Computed values

Task: estimate the r2SCAN ΔSCF on r2SCAN+rVV10 geometries result for a surface Cu atom (bonded to 9 Cu, and to Cl of the adsorbate; level with the adsorbate-free surface's top heavy atom; one of 3 alike) beside the adsorbed product of the step BCl3 → BCl2* + Cl* on uncovered (111) face of copper (surface coverage 1.14 nm⁻²) (remark: its lab check passed, but had no case like this; the product may have lower forms).
Answer: Cu 2p3/2 binding energy (referenced to the Fermi level, calibrated to one measured line) 932.59 eV, binding energy offset of the copper 2p3/2 photoemission peak from the substrate's own peak -0.21 eV, initial-state term of ΔEB(Cu 2p3/2) relative to the substrate line -0.35 eV and final-state contribution to the Cu 2p3/2 core-level shift relative to the substrate peak 0.14 eV